Computed values

An oxygen–arsenic defect pair (O(As)–As(Ga)) in GaAs (gallium arsenide) (charge 0, spin 1/2, about C3v symmetry, nucleus: As with 3 Ga at 2.45 to 2.48 Å and 1 As at 2.49 Å, 2.49 Å from the atom with the most spin, mean of 3 alike) was studied in PBEsol on HSE06 geometries (remark: this charge is never the stable one; the cell is far too small for this state; the isotropic part lacks core polarization; in a test radical the isotropic part was over 25% off the all-electron value), where its ⁷⁵As isotropic hfcc equals 104 MHz and its ⁷⁵As dipolar hyperfine coupling A_dip (A∥ = A_iso + 2A_dip) equals 5.33 MHz. An iron–arsenic defect pair (Fe(Ga)–As(N)) in GaN (gallium nitride) (charge +1, spin 2, about C3v symmetry, nucleus: As with 1 Fe at 2.30 Å and 3 Ga at 2.32 Å, part of the defect, 2.3 Å from the atom with the most spin) was studied in DD-PBE0 on HSE06 geometries (remark: may be spin-contaminated; the isotropic part lacks core polarization), where its ⁷⁵As isotropic hfcc equals 17.1 MHz and its ⁷⁵As dipolar hyperfine coupling A_dip (A∥ = A_iso + 2A_dip) equals -24.1 MHz.